{"formula": "CsCl-type RhFe", "xc": "r2SCAN", "ΔHf [eV/atom]": -0.23}
{"formula": "MnCuAl2", "sg": "I4/mmm", "xc": "r2SCAN", "ΔHf [eV/atom]": -0.22}
{"formula": "Nb3Se2 (niobium selenide)", "sg": "I4/mmm, no. 139", "xc": "r2SCAN+rVV10", "modulus of rigidity (G) [GPa]": 46, "Young's modulus [GPa]": 116}
{"formula": "LaAs2 (lanthanum arsenide)", "sg": "P21/c, no. 14", "xc": "AMSET (on r2SCAN's bands)", "electron mobility μn in the solar cell [cm2/V·s]": 139.7, "μh in the photovoltaic cell [cm2/V·s]": 109.8}
{"formula": "Al2TeS2", "sg": "Cc, no. 9", "xc": "r2SCAN", "D_calc [g/cm3]": 3.23, "ΔE vs. competing phases [meV/atom]": 76, "atomization energy per atom [eV/atom]": 4.03}
{"formula": "Nb5As4 (niobium arsenide)", "sg": "I4/m, no. 87", "xc": "r2SCAN", "ΔHf [eV/atom]": -0.71}
{"formula": "fcc Ni", "measured": "bulk modulus = 183 GPa (polycrystal, 293 K)", "xc": "r2SCAN", "bulk elastic modulus [GPa]": 219}
{"formula": "Ti3Al", "sg": "P63/mmc", "xc": "r2SCAN", "logarithmic average phonon frequency ω_log in r2SCAN [meV]": 22.8, "r2SCAN product λ⟨ω²⟩ of EPC constant and mean square phonon frequency [meV²]": 144}
{"formula": "Cs2LiTlF6 (cesium lithium thallium fluoride)", "sg": "Fm-3m, no. 225", "case": "(111) surface plane", "xc": "r2SCAN", "ionization potential (IP) [eV]": 7.03}
{"formula": "AgBaSF", "sg": "P4/nmm, no. 129", "xc": "the RPA on the volume (on r2SCAN's orbitals)", "RPA equilibrium volume [Å3/atom]": 20.86}
{"formula": "CuBSeS", "sg": "I212121", "case": "(110) surface", "xc": "r2SCAN", "surface energy [J m⁻²]": 0.31}
{"formula": "CoSeS", "sg": "P213, no. 198", "xc": "r2SCAN", "ΔHf [eV/atom]": -0.38}
{"formula": "LiAlTiO4", "sg": "P4322", "xc": "r2SCAN", "D_calc [g/cm3]": 3.55, "ΔE vs. competing phases [meV/atom]": 34, "atomization energy per atom [eV/atom]": 6.13}
{"formula": "intermetallic Mn3Fe5", "sg": "Pmm2, no. 25", "xc": "r2SCAN", "maximum local magnetic moment [Bohr magnetons]": 3.42, "Js [T]": 0.00, "absolute value of the spin polarization at EF [%]": 0.00, "ferromagnetic stabilization energy relative to the lowest competing magnetic order [meV per magnetic atom]": -38}
{"formula": "intermetallic Gd12Co6Pb", "sg": "Im-3, no. 204", "xc": "r2SCAN", "volume per atom [Å3/atom]": 25.0}
{"formula": "AlCuGeTe4", "sg": "I-4, no. 82", "xc": "r2SCAN", "modulus of rigidity (G) [GPa]": 23, "Young's modulus [GPa]": 56}
{"formula": "Gd2Mo2O7", "sg": "Fd-3m", "case": "u: 3.8, j: 0.0, double counting: following, bands: r2scan, kelvin: 600", "xc": "r2SCAN+DMFT at 600 K with U = 3.8 eV and J = 0 eV, paramagnetic", "PM-state E_gap (DMFT) [eV]": 0.0, "largest PM-state long-lived site magnetic moment along one axis calculated with DMFT [Bohr magnetons]": 0.47, "maximum DMFT instantaneous local moment √⟨m_z²⟩ [Bohr magnetons]": 1.26}
{"formula": "SnGe3Te4", "sg": "R3m, no. 160", "case": "(21-31) surface plane", "xc": "r2SCAN+rVV10", "surface energy [J m⁻²]": 0.42}
{"formula": "Ba3Y4O9 (barium yttrium oxide)", "sg": "R32, no. 155", "xc": "r2SCAN+rVV10", "magnetization M [μB/atom]": 0.00}
{"formula": "KC6O3NH4", "sg": "P21/c", "xc": "HSE06+D3", "ΔHf [eV/atom]": -0.59}
{"formula": "alpha-Co2SiO4", "measured": "shear modulus = 62 GPa (olivine, single crystal, 298 K, isotropic average)", "xc": "r2SCAN+U", "modulus of rigidity (G) [GPa]": 62, "Young's modulus [GPa]": 163}
{"formula": "ZrRhSb (zirconium rhodium antimonide)", "sg": "P63/mmc, no. 194", "xc": "r2SCANh", "magnetization M [μB/atom]": 0.05}
{"formula": "Ca2Ti3O8 (calcium titanium oxide)", "sg": "C2/m, no. 12", "xc": "G₀W₀@r2SCAN", "computed direct bandgap Eg,dir (G0W0 with SOC) [eV]": 5.07, "computed ΔEg (direct minus fundamental, SOC-corrected G0W0) [eV]": 0.18}
{"formula": "intermetallic Nb3Fe8Al", "sg": "P3m1, no. 156", "case": "double counting: fixed, bands: pbesol, kelvin: 600", "xc": "PBEsol+DMFT at 600 K with a fixed double counting, paramagnetic", "PM-state E_gap (DMFT) [eV]": 0.0, "largest PM-state long-lived site magnetic moment along one axis calculated with DMFT [Bohr magnetons]": 2.27, "maximum DMFT instantaneous local moment √⟨m_z²⟩ [Bohr magnetons]": 2.63}